DFT results

crystal	system	theory	remark	result
decomposition of adsorbed HCOOH to adsorbed HCO and adsorbed OH on the Mo(110) surface	-	rev-vdW-DF2	this method missed its lab check	activation barrier from the adsorbed reactant 0.25 eV; energy of the transition state relative to the gas-phase reactant -1.44 eV
gas-phase dissociative electron attachment e⁻ + SnH2(PMe3) → SnH2⁻ + PMe3	-	PBE0-D3(BJ)//ωB97X-D3(BJ)	not checked against measurements	thermochemical threshold energy at 0 K 0.07 eV
amorphous Ga-Zn oxide (Ga:Zn = 1:1)	O atom (neighbours Ga at 1.85 Å (which has 4 O), Ga at 1.85 Å (3 O), Zn at 1.96 Å (4 O); 3.36 Å from the defect) at an O vacancy (charge +1; the missing O was bonded to 3 Ga; nearest metals Ga at 1.8 Å, Ga at 2.0 Å, Ga at 2.1 Å, Zn at 3.3 Å and Zn at 3.6 Å)	LAK on r2SCAN geometries	a learned potential made the glass; this form is never the stable one in HSE06	net s spin on the atom (in its PAW sphere) 0.008 electrons; net p spin on the atom (in its PAW sphere) 0.067 electrons
fcc Al	aluminum-vacancy-assisted migration of aluminum-site molybdenum, path: the lowest for long-range travel	RPBE	the same calculation in PBEsol missed its lab check	migration volume (positive if pressure raises the barrier) 3.4 Å³; slope of the migration barrier with tensile biaxial strain in the (111) plane (minimum over orientations) -47 meV/%; slope of the migration barrier with tensile biaxial strain in the (111) plane (maximum over orientations) 11 meV/%; slope of the migration barrier with tensile strain under uniaxial stress along [100] (minimum over orientations) -77 meV/%; slope of the migration barrier with tensile strain under uniaxial stress along [100] (maximum over orientations) 31 meV/%
single interstitial Au atom in a-As₂Se₃	defect charge +1, energetically preferred site of each cell, arithmetic mean over cells	r²SCAN	this method missed its lab check; a learned potential made the glass; the guest binds to a flaw of the glass in some cells	distance from Au to its nearest atom 2.45 Å
NbBr4 adsorbed on Si-terminated NbSi2(10-12)	-	detailed balance with unit sticking on rev-vdW-DF2	this method missed its lab check on binding energies	log10 of the desorption rate constant in s⁻¹ (200 °C) -16.3; log10 of the desorption rate constant in s⁻¹ (300 °C) -10.3; log10 of the desorption rate constant in s⁻¹ (400 °C) -6.1
amorphous mixed oxide of indium, gallium and zinc in the atomic proportions 3:1:1	Ga atom (bonded to 5 O at 1.90 to 2.05 Å), melt-quench model no. 1, without defects	r2SCAN with semicore states	such values missed their lab check; a learned potential made the glass	quadrupole coupling C_Q of ⁷¹Ga 17.8 MHz
PH₂ adspecies on the Si termination of NiSi₂(111)	-	rev-vdW-DF2	this method missed its lab check	formation energy (against PH3(g) and H2(g)) -0.76 eV
amorphous Al₂O₃ surface bearing 7.2 OH groups per nm²	reaction [C6H5N]H* + Hf(NMe2)4 → [C6H5N]Hf(NMe2)3* + HNMe2 (Hf(NMe2)4 = tetrakis(dimethylamido)hafnium) at a full inhibitor layer of aniline (bound by aniline + OH* → C6H6N* + H2O; 4.5 per nm²), less one molecule per cell,, A = 1.11 nm², P = 10 Pa	transition-state theory on optB88-vdW//r2SCAN+rVV10	not checked against measurements; one patch of a glass that a learned potential made; the slab has a lower form; with estimated vibrations	log10 of the net rate per site in s⁻¹, ignoring competing reactions (150 °C) -16.6; log10 of the net rate per site in s⁻¹, ignoring competing reactions (250 °C) -14.7; log10 of the net rate per site in s⁻¹, ignoring competing reactions (350 °C) -13.3
HfSiO₄ glass	one H2 molecule, at one supercell's bottleneck, ringed by 2 Hf, 4 Si and 6 O atoms and centred 2.23 Å from the nearest atom of the empty host, with a closest H–O contact of 2.12 Å	PBE0-D3(BJ) on r2SCAN+rVV10 geometries	not checked against measurements; a learned potential made the glass	barrier to permeation (highest point of the easiest path through the glass, relative to the free gas) 0.29 eV; barrier to diffusion (highest point of the easiest path through the glass, relative to the lowest site) 0.48 eV
gas-phase reaction Al(dmap)I2 → Al(CH3)I2 + CH3N(CH3)CH2CHO	dmap: 1-dimethylamino-2-propoxide	optB88-vdW//PBE0-D3(BJ)	not checked against measurements	reaction enthalpy at 298 K 276.5 kJ/mol
electron-induced fragmentation of gas-phase CaBr into Br⁺, a neutral calcium atom and 2 outgoing electrons	-	PBE0-D3(BJ)//ωB97X-D3(BJ)	not checked against measurements	thermochemical threshold energy at 0 K 15.44 eV
Ru(0001) with 1.0 F per nm² on its terrace	etch step *RuF + *F → RuF2(g) (the Ru is an adatom, and takes F from the terrace), 1.01 nm² cell	rev-vdW-DF2//r2SCAN+rVV10	not checked against measurements	reaction energy (to the adsorbed products, before desorption) 0.37 eV
the reaction CH3N(CH3)CHCH2* → CH3N(CH3)CCH2* + H* on Al/Ni-terminated NiAl(110)	-	optB88-vdW//rev-vdW-DF2	the same calculation in rev-vdW-DF2 missed its lab check	activation barrier from the adsorbed reactant 1.05 eV; energy of the transition state relative to the gas-phase reactant 0.14 eV
the gas-phase reaction AlH2Cp → AlHCp + H	-	CCSD(T)//PBE0-D3(BJ)	not checked against measurements	reaction enthalpy at 298 K 333.2 kJ/mol
wurtzite Al0.67Sc0.33N with Mg on 8.33% of the cation sites and Hf on 8.33% of the cation sites	stress-free, one quasi-random Al24Sc16Hf4Mg4N48 cell, single domain	r²SCAN	not checked against measurements	piezoelectric constant e33 3.21 C/m²; piezoelectric constant e31 -0.76 C/m²; piezoelectric constant e15 -0.17 C/m²; piezoelectric constant e31,f of a clamped film -3.64 C/m²